[RPBE//r2SCAN+rVV10] AlAs (001) (clean, c(4x4) beta reconstruction), neutral Zn atom on Al's site, 1.28 nm² cell (remark: r2SCAN+rVV10 missed its lab check; a carrier lies partly on the slab's underside; may include the trapping of the dopant's carrier): segregation energy from the ninth atomic layer to the third atomic layer (negative if favourable) = -0.37 eV, segregation energy from the ninth atomic layer to the fifth atomic layer (negative if favourable) = -0.07 eV, segregation energy from the ninth atomic layer to the seventh atomic layer (negative if favourable) = 0.02 eV
[RPBE//r2SCAN+rVV10] H-terminated GaP(001)-(2×2), neutral Te atom on P's site, one H on each dimer, 1.18 nm² cell (remark: r2SCAN+rVV10 missed its lab check): segregation energy from the ninth atomic layer to the third atomic layer (negative if favourable) = -0.57 eV, segregation energy from the ninth atomic layer to the fifth atomic layer (negative if favourable) = -0.09 eV, segregation energy from the ninth atomic layer to the seventh atomic layer (negative if favourable) = -0.09 eV